interstitial O near the amorphous Al₂O₃/β-Ga₂O₃(2̄01) interface, 0.7 Å into the β-Ga2O3 from interface 1, bonded to 3 Ga at charge +1, bonded to 3 Ga at charge -2 / TASK (remark: one site in one model; a metastable level in HSE06; not converged with the cell's size; its depth differs with its charge; the same calculation in HSE06 missed its lab check) / thermodynamic transition level ε(-1/-2) relative to the β-Ga₂O₃ VBM 2.04 eV